Calculated properties

* BN in F-43m, cubic, N_i, charge +1, spin 1, about D2d symmetry, nucleus: B with 4 N at 1.53 to 1.58 Å, 2.51 Å from the atom with the most spin, mean of 4 alike: r2SCAN on HSE06 geometries boron-11 quadrupole coupling constant (QCC) -0.45 MHz, Voronoi spin population of the atom -0.001 electrons
* 4H-SiC in P63mc, B on C's site next to B on C's site, 4H polytype, charge +1, spin 1/2, on the quasi-cubic site of C and the quasi-cubic site of C, about C1 symmetry, nucleus: B with 4 Si at 1.94 to 2.12 Å, part of the defect and with the most spin: DFT-HSE06 (remark: probably depends on the cell's size) boron-11 quadrupole coupling constant (QCC) 2.67 MHz, EFG asymmetry parameter η 0.58, Voronoi spin population of the atom 0.143 electrons, s-orbital spin population in the atom's PAW sphere 0.005 electrons, p-orbital spin population in the atom's PAW sphere 0.084 electrons